Computed values

[rev-vdW-DF2//r²SCAN+rVV10] methylated amorphous SiO2 with 2.8 Si-CH3/nm² and 1.4 OH/nm² (model of SiOCH), reaction [C2H3O2]* + Hf(NMe2)4 → NMe2* + [C2H3O2]Hf(NMe2)3 (Hf(NMe2)4 = tetrakis(dimethylamido)hafnium) at a full inhibitor layer of acetic acid (bound by AcOH + OH* → C2H3O2* + H2O; 0.7 per nm²), 1.45 nm² cell (remark: not checked against measurements; a higher saddle may lie on the way; an unconfirmed saddle; one patch of a glass that a learned potential made; the slab may have a lower form): transition-state energy relative to the separated reactants = 0.45 eV, activation barrier relative to the adsorbed state = 1.17 eV